DFT results

ωB97M(2)//PBE0-D3(BJ) run on gas-phase reaction SiH3(NsBu2) + HF → SiH3F + HNsBu2 (remark: not checked against measurements) finished: reaction enthalpy ΔHr at T = 298 K = -85.0 kJ/mol
CCSD(T)//PBE0-D3(BJ) run on gas-phase reaction Al(iPr-amd)(CH3)2 → Al(CH3CH(CH2)NC(CH3)NCH(CH3)CH3)(CH3) + CH4, iPr-amd: N,N'-diisopropylacetamidinate (remark: not checked against measurements) finished: reaction enthalpy ΔrH at T = 298 K = 133.0 kJ/mol
RPBE//PBE0-D3(BJ) run on gas-phase reaction Ru(chd)(CO)3 → Ru(chd)(CO)2 + CO, chd: 1,3-cyclohexadiene (remark: the same calculation in ωB97M-V missed its lab check) finished: reaction enthalpy ΔrH at T = 298 K = 144.3 kJ/mol
PBE0-D3(BJ) run on gas-phase reaction Al(C2H5)2(acac) → Al(CH3C(O)CHC(CH2)O)(C2H5) + C2H6, acac: acetylacetonate (remark: not checked against measurements) finished: reaction enthalpy ΔrH at T = 298 K = 99.5 kJ/mol, entropy of reaction at 298 K and 1 bar = 145 J/(mol K)
ωB97M-V//ωB97X-D3(BJ) run on the gas-phase ligand exchange MoOCl3 + AlH3 → MoH(O)Cl2 + AlH2Cl (remark: not checked against measurements) finished: enthalpy change of the reaction at 298 K = -82.2 kJ/mol, Gibbs free energy change for the reaction at 100 °C and 1 bar = -87.2 kJ/mol, Gibbs free energy change for the reaction at 200 °C and 1 bar = -89.0 kJ/mol, Gibbs free energy change for the reaction at 300 °C and 1 bar = -90.9 kJ/mol, Gibbs free energy change for the reaction at 400 °C and 1 bar = -92.8 kJ/mol
PW6B95-D3(BJ)//ωB97X-D3(BJ) run on gas-phase abstraction reaction of Zn(C₂H₅)₂ with OH to give Zn(CH₃CH)(C₂H₅) and H₂O finished: enthalpy change of the reaction at 298 K = -92.9 kJ/mol
r2SCAN-D4//PBE0-D3(BJ) run on gas-phase reaction B(OEt)3 + H2O → B(OH)(OEt)2 + EtOH (remark: not checked against measurements) finished: reaction enthalpy ΔHr at T = 298 K = 5.5 kJ/mol
r2SCAN-D4//ωB97X-D3(BJ) run on gas-phase formation of MoO₂(HCOO)Br and HBr from MoO₂Br₂ and HCOOH by protonolysis (remark: the same calculation in ωB97M-V missed its lab check on transition metals' reaction enthalpies) finished: enthalpy change of the reaction at 298 K = 27.5 kJ/mol
r2SCAN-D4//PBE0-D3(BJ) run on gas-phase reaction In(NEt2)3 + H2S → In(NEt2)2(SH) + HNEt2 (remark: not checked against measurements) finished: reaction enthalpy ΔHr at T = 298 K = -86.7 kJ/mol
r2SCAN-D4//ωB97X-D3(BJ) run on the gas-phase protolysis TiF4 + H2O2 → Ti(OOH)F3 + HF (remark: the same calculation in ωB97M-V missed its lab check on transition metals' reaction enthalpies) finished: enthalpy change of the reaction at 298 K = 17.3 kJ/mol
PBE0-D3(BJ)//ωB97X-D3(BJ) run on ligand redistribution NbBr₅(g) + AlH₃(g) → NbHBr₄(g) + AlH₂Br(g) (remark: not checked against measurements) finished: enthalpy change of the reaction at 298 K = -64.2 kJ/mol
ωB97M-V//PBE0-D3(BJ) run on gas-phase reaction V(NMe2)4 + H2O → V(NMe2)3(OH) + HNMe2 (remark: not checked against measurements) finished: reaction enthalpy ΔHr at T = 298 K = -28.3 kJ/mol, Gibbs free energy change of the reaction at 298 K and 1 bar = -41 kJ/mol, Gibbs free energy change of the reaction at 500 K and 1 bar = -51 kJ/mol, Gibbs free energy change of the reaction at 700 K and 1 bar = -61 kJ/mol
ωB97M(2)//PBE0-D3(BJ) run on gas-phase reaction Mo((CH3)3CN)2(N(CH3)2)2 → Mo((CH3)3CN)(N(CH3)2)2 + (CH3)3CN (remark: not checked against measurements; a ground state's spin is unsure; a species has a lower, rearranged form) finished: reaction enthalpy ΔrH at T = 298 K = 484.2 kJ/mol
ωB97M-V//PBE0-D3(BJ) run on the gas-phase reaction Mg(NEt2)2 → Mg(NHEt)(NEt2) + C2H4 (remark: not checked against measurements) finished: reaction enthalpy ΔHr at T = 298 K = 83.8 kJ/mol, Gibbs free energy change of the reaction at 298 K and 1 bar = 31 kJ/mol, Gibbs free energy change of the reaction at 500 K and 1 bar = -6 kJ/mol, Gibbs free energy change of the reaction at 700 K and 1 bar = -43 kJ/mol
r2SCAN-D4//PBE0-D3(BJ) run on the gas-phase reaction Al(dmap)(CH3)2 → Al(CH3)2 + dmap, dmap: 1-dimethylamino-2-propoxide (remark: not checked against measurements) finished: reaction enthalpy ΔrH at T = 298 K = 528.7 kJ/mol
CCSD(T)//PBE0-D3(BJ) run on gas-phase reaction Al(acac)Cl2 → Al(acac)Cl + Cl, acac: acetylacetonate (remark: not checked against measurements) finished: reaction enthalpy ΔrH at T = 298 K = 508.9 kJ/mol
RPBE//PBE0-D3(BJ) run on gas-phase reaction MoBr3 → MoBr2 + Br (remark: not checked against measurements) finished: reaction enthalpy ΔrH at T = 298 K = 315.1 kJ/mol
r2SCAN-D4//PBE0-D3(BJ) run on gas-phase reaction SiCl(CH3)3 → Si(CH2)(CH3)2 + HCl (remark: not checked against measurements) finished: reaction enthalpy ΔrH at T = 298 K = 327.4 kJ/mol
ωB97M-V//PBE0-D3(BJ) run on gas-phase reaction Al(Me-amd)(C2H5)2 → Al(Me-amd)(C2H5)(CH2) + CH3, Me-amd: N,N'-dimethylacetamidinate (remark: not checked against measurements) finished: reaction enthalpy ΔrH at T = 298 K = 351.3 kJ/mol
r2SCAN+rVV10//PBE0-D3(BJ) run on gas-phase reaction Al(N(CH3)2)2(CH3O) → Al(N(CH3)2)2 + CH3O (remark: not checked against measurements) finished: reaction enthalpy ΔrH at T = 298 K = 447.9 kJ/mol
r2SCAN-D4//PBE0-D3(BJ) run on gas-phase reaction Mo(CH2CHCHCH2)3 → Mo(CH2CHCHCH2)2 + CH2CHCHCH2 (remark: not checked against measurements; a ground state's spin is unsure) finished: reaction enthalpy ΔrH at T = 298 K = 157.7 kJ/mol
PBE0-D3(BJ)//ωB97X-D3(BJ) run on the gas-phase oxidative addition Ru(CH2CHCHCH2)(CO)2 + NH3 → RuH(CH2CHCHCH2)(NH2)(CO)2 (remark: the same calculation in ωB97M-V missed its lab check on transition metals' reaction enthalpies; a species has a lower, rearranged form) finished: enthalpy change of the reaction at 298 K = 40.0 kJ/mol
r2SCAN-D4//PBE0-D3(BJ) run on gas-phase reaction Hf(NHMe)4 → HfH(NHMe)3 + HN=CH2 (remark: not checked against measurements) finished: reaction enthalpy ΔHr at T = 298 K = 209.7 kJ/mol
ωB97M-V//PBE0-D3(BJ) run on gas-phase reaction RhCl(PF3)2 → RhCl(PF3) + PF3 (remark: not checked against measurements; unsure, as CCSD(T) disagrees; spin-orbit coupling is treated only roughly; a ground state's spin is unsure) finished: reaction enthalpy ΔrH at T = 298 K = 184.2 kJ/mol